Simulation summary

LaAg2GeSi (space group I4mm, tetragonal), -1.2% equibiaxial strain in (001)
functional: r²SCAN-L
electronic density of states near the Fermi level (within about 0.2 eV): 0.244 states/eV per atom
energy relative to the unstrained structure: 2.974 meV/atom
mean in-plane stress σ∥ (positive = tensile): -1.897 GPa

Au3SF2 (space group Immm, orthorhombic), uniaxial ε_[100] = +2.4%, ε⊥ = 0
functional: PBEsol+D3(BJ)
electronic density of states near the Fermi level (within about 0.2 eV): 0.254 states/eV per atom

Sn2In2STe4 (space group P-3m1, trigonal)
functional: rVV10
electronic density of states near the Fermi level (within about 0.2 eV): 0.219 states/eV per atom
C11: 57.06 GPa
C12: 35.37 GPa
C13: 24.60 GPa
C33: 41.41 GPa
C44: 1.70 GPa

SnGe5Pb2 (space group Cmm2, orthorhombic)
functional: HSE03
electronic density of states near the Fermi level (within about 0.2 eV): 0.084 states/eV per atom

LaPdCuZn (space group R3m), -2.4% biaxial strain in the (11-20) plane
functional: HSE06 hybrid DFT
electronic density of states near the Fermi level (within about 0.2 eV): 0.454 states/eV per atom
average Fermi velocity: 6.111 10⁵ m/s
mean in-plane stress σ∥ (positive = tensile): -3.170 GPa

Ru2CuNi (space group P4mm, tetragonal), fixed Ru2PtNi cell
functional: GGA-PBEsol
electronic density of states near the Fermi level (within about 0.2 eV): 1.147 states/eV per atom
average Fermi velocity: 3.307 10⁵ m/s
orientationally averaged unscreened plasma frequency: 5.732 eV
ab-plane unscreened plasma frequency: 6.237 eV
Drude ħω_p (c-axis component): 4.556 eV
directionally averaged resistivity–mean free path product: 6.407 10⁻¹⁶ Ω m²

MgCuIn (space group F-43m, cubic)
functional: GGA-PBEsol
electronic density of states near the Fermi level (within about 0.2 eV): 0.394 states/eV per atom
average Fermi velocity: 10.80 10⁵ m/s
G_Hill: 26.58 GPa
Young's modulus (Voigt–Reuss–Hill average): 70.08 GPa
C11: 104.2 GPa
C12: 44.34 GPa

Pt2CuAl (space group Cmmm, orthorhombic)
functional: DFT-LDA
electronic density of states near the Fermi level (within about 0.2 eV): 0.289 states/eV per atom
average Fermi velocity: 7.696 10⁵ m/s
E − E(P4/mmm): 49.06 meV/atom

Ba2SnSbO6 (space group Fm-3m, cubic)
functional: vdW-DF-cx
electronic density of states near the Fermi level (within about 0.2 eV): 0.089 states/eV per atom

Sc4P3Se (space group Pm-3m, cubic), fixed Sc4As3Se cell
functional: r2SCAN meta-GGA
electronic density of states near the Fermi level (within about 0.2 eV): 0.225 states/eV per atom

CrAu5 (space group P4/mmm, tetragonal)
functional: MS-B86bl
remark: not the ground state
electronic density of states near the Fermi level (within about 0.2 eV): 0.515 states/eV per atom
spin polarization P close to the Fermi level: 27.86 %
largest local magnetic moment (spin contribution): 3.641 μ_B

ZnPt2Si2 (space group C2/m, monoclinic), fixed MgPt2Si2 cell
functional: HSE12
electronic density of states near the Fermi level (within about 0.2 eV): 0.262 states/eV per atom

CaZn2Al (space group R-3m, rhombohedral)
functional: DFT-LDA
electronic density of states near the Fermi level (within about 0.2 eV): 0.449 states/eV per atom
average Fermi velocity: 6.965 10⁵ m/s

Au4CuSi (space group Cmmm), on the lattice of Au4CuGa
functional: r2SCAN meta-GGA
electronic density of states near the Fermi level (within about 0.2 eV): 0.299 states/eV per atom
orientationally averaged unscreened plasma frequency: 7.186 eV
directionally averaged resistivity–mean free path product: 10.12 10⁻¹⁶ Ω m²

rhombohedral LaCuO3, -1.5% biaxial strain parallel to (10-10), zero out-of-plane strain
functional: TM
electronic density of states near the Fermi level (within about 0.2 eV): 0.261 states/eV per atom

Ti3NbAl4 (space group Pm, monoclinic)
functional: GGA-PBEsol
electronic density of states near the Fermi level (within about 0.2 eV): 0.651 states/eV per atom